Calculated properties

With LAK on r2SCAN geometries, we obtain for an O atom (bonded to 2 In, 1 Ga and 1 Zn; 3.27 Å from the defect) at an O vacancy holding one H (charge +1; as H on metal; the missing O was bonded to 1 In, 1 Ga and 1 Zn; nearest metals Zn at 1.8 Å, In at 2.0 Å, Ga at 2.5 Å, Ga at 3.3 Å and In at 3.7 Å) in a-InGaZnO4 obtained at a quenching rate of 3 K ps⁻¹ (remark: such values missed their lab check; a learned potential made the glass) a ¹⁷O QCC (C_Q) of 1.31 MHz.
With BEEF-vdW on rev-vdW-DF2 geometries, we obtain for an ordered monolayer of the silanetriol C6H7F9O3Si (O-H* + R-Si(OH)3 → O-Si(OH)2R* + H2O, R = 1H,1H,2H,2H-perfluorohexyl) on β-Si3N4(0001) with 6.0 OH and 6.0 NH per nm² (2 molecules per nm², 1 per cell) (remark: not checked against measurements; the silanes aren't cross-linked; the uncoated surface has a lower, rebuilt form) an average reaction energy per adsorbate (uncoated surface and gas as reference, negative = favourable) of -1.08 eV.
With r2SCAN+rVV10, we obtain for the band of the rock of CH3 bonded to C (mixed with the skeletal bend at N bonded to two C and Hf; Hf-N stretch of N bonded to two C and Hf; the 6th highest in wavenumber of 7 such; one mode per cell) at the reacting site after the step O-H* + Hf(NEt2)4 → O-Hf(NEt2)3* + HNEt2 on α-cristobalite SiO2(101) surface with 4.9 single silanol groups per nm² (supercell cross-section 1.6 nm²) (remark: such values missed their lab check in r2SCAN+rVV10; the product may have lower forms) a wave number (harmonic) of 559 cm⁻¹ and a vibrational wavenumber in the harmonic approximation with hydrogen exchanged for deuterium of 489 cm⁻¹.
With r2SCAN+rVV10//rev-vdW-DF2, we obtain for the reaction N2H4* → NH2NH* + H* on Mo(110) precovered with 2.3 acac per nm² (1.75 nm² cell, acac: acetylacetonate) (remark: not checked against measurements; the layer has a lower arrangement that the search missed) a ΔE_rxn (species adsorbed separately) of -1.07 eV.